Calculations on a surface O atom (bonded to H and 2 Al, and to Ga of the adsorbate; donating an H bond to O; 0.2 Å above the adsorbate-free surface's top heavy atom) beside the adsorbed product of the step O-H* + GaEt3 → O-GaEt2* + C2H6 on hydroxyl-covered (0001) face of alpha-Al2O3 bearing 15.3 bridged OH groups per square nanometre (coverage 0.73 per nm²) with r2SCAN ΔSCF on r2SCAN+rVV10 geometries (remark: its lab check passed, but had no case like this; the product may have lower forms) yield an O 1s BE (vs. E_vac of the adsorbate-free surface, one-point calibration to experiment) of 536.14 eV, an O 1s binding energy shift relative to the substrate peak of 1.90 eV, an O 1s CLS in the initial-state approximation, relative to the substrate peak of 1.51 eV and an O 1s XPS shift due to final-state effects, measured from the substrate's own peak of 0.39 eV.

Calculations on a C atom (in C4F4; bonded to 2 C and F) of reacted hexafluorobutadiene (split into C4F4 (on O and Zr) and 2 × F (on Zr)) on bare, unpassivated (-111) surface of the monoclinic polymorph of ZrO2 (coverage 0.75 per nm²) with HSE06 ΔSCF on r2SCAN+rVV10 geometries (remark: not checked against measurements; other products may be lower) yield a core-level C 1s binding-energy shift (relative to C bonded to 2 C and F in gaseous C4F6) of -1.77 eV.

With harmonic transition-state theory on r2SCAN+rVV10//rev-vdW-DF2, we obtain for Rh(C2H4)(acac)(a) → Rh(C2H4)(a) + acac(a) on rhodium(211) (acac: acetylacetonate) (remark: the same calculation in rev-vdW-DF2 missed its lab check on barriers; the slab's lower magnetic state isn't used) a log10 of the forward rate coefficient in s⁻¹ at 200 °C of 9.8, a log10 of the forward rate coefficient in s⁻¹ at 300 °C of 10.4, a log10 of the forward rate coefficient in s⁻¹ at 400 °C of 10.8 and a log10 of the backward rate constant in site⁻¹ s⁻¹ at 300 °C and unit coverages of 6.9.

With HSE06, we obtain for fluorine substituting for oxygen in amorphous indium gallium zinc oxide (In:Ga:Zn = 2:1:3) (at an O site originally bonded to Ga at 1.89 Å, In at 2.09 Å, In at 2.19 Å, Fermi level at the conduction band minimum, against ½F2 and ½O2) (remark: a learned potential made the glass; not checked against measurements; one site in one model; may include the glass's own relaxation; includes a lasting rearrangement of the glass) a charged-state formation energy (q = +1) of -1.87 eV.

Calculations on gaseous CHF2CF2CH2F (name: 1,1,2,2,3-pentafluoropropane) with CCSD(T)//ωB97X-D3(BJ) (remark: not checked against measurements; not a one-electron transition, so may not be a spectrum's first strong band; the ion is at best metastable) yield a VDE of the anionic complex of weakly interacting fragments of 5.09 eV.

With PBE0-D3(BJ)/SMD//B3LYP-D4 with no outer waters, we obtain for the formation of [Pd(NH3)(H2O)3]²⁺ from [Pd(H2O)4]²⁺ and NH3 in aqueous solution with release of H2O (remark: the same calculation in ωB97M-V/SMD missed its lab check; the method's mean absolute error on like measurements is 8.8 log units) a log stability constant (log₁₀ K) at 25 °C of 16.2.

With rev-vdW-DF2//r2SCAN+rVV10, we obtain for the reaction HfCp(NMe2)3 → C11H22HfN3* + H* (by C-H scission; HfCp(NMe2)3 = (cyclopentadienyl)tris(dimethylamido)hafnium) at a full inhibitor layer of trichloro(propyl)silane (bound by Si(nPr)Cl3 → SiC3H7Cl* + 2 Cl*; 1.3 per nm²) on bare Ru(0001) (1.57 nm² cell) (remark: not checked against measurements; the inhibitors move aside, over an unknown barrier) an energy of the transition state with respect to the separated reactants of -1.10 eV, a ΔE‡ (from the adsorbed state) of 1.20 eV, a ΔE_TS = E_TS(with inhibitor) − E_TS(without inhibitor), best site on each surface of 1.23 eV and a reaction energy from the separated reactants to the adsorbed products of -1.64 eV.

With LDA, we obtain for polar orthorhombic (Pca21) Hf0.5Zr0.5O2 with Ga on 6.25% of the cation sites and compensating vacancies on 1.56% of the O sites ((001) film at -2% biaxial strain, one quasi-random Hf15Zr15Ga2O63 cell, uniform polarization reversal through the tetragonal structure) (remark: not checked against measurements) a ferroelectric switching barrier of 52.9 meV per formula unit, an end-point energy difference of the switching path (final minus initial) at fixed dopant arrangement of 40.0 meV per formula unit and a P_s = ΔP/2 along the c axis of 53.7 μC/cm².

Calculations on an In atom (bonded to 5 O at 2.06 to 2.41 Å) in a-In-Ga-O (cation ratio In:Ga = 1:5) (defect-free, quenched sample 1) with LAK on r2SCAN geometries (remark: such values missed their lab check, which had only other elements; a learned potential made the glass; the sign means little, as η is near 1) yield a C_Q (e²qQ/h) of ¹¹⁵In of -126 MHz.

With rev-vdW-DF2, we obtain for the reaction CCN* → CN* + C* on the Si-terminated tetragonal WSi2(112) surface (remark: this method missed its lab check) an E_a from the adsorbed reactant of 1.72 eV.

Calculations on the reaction Si-CH3 + H2 → Si-H + CH4 of one molecule with one Si-CH3 bond in organosilicate glass (SiCOH) with CH3/Si = 2/3 (Si27C18O45H54 model) (at one 1.84 Å bond picked as typical, with the attacked Si bonded to 3 O and 1 C, and the leaving C to 3 H and 1 Si at angles of 110°, 110° and 111° to the bond) with PBE0-D3(BJ) on r2SCAN+rVV10 geometries (remark: not checked against measurements; the glass is a bond-switching model) yield an energy of the molecular precursor state relative to the gas-phase molecule plus the empty glass of -0.14 eV.

Calculations on gaseous ZrCl3 (name: zirconium trichloride) with ωB97M-V//ωB97X-D3(BJ) (remark: a ground state's spin is unsure) yield a Zr 4d character of the excess-electron orbital in the relaxed anion of 65 %, a Zr 5s character of the excess-electron orbital in the relaxed anion of 32 % and an rms radius of the anion orbital holding the extra electron after geometry relaxation of 1.9 Å.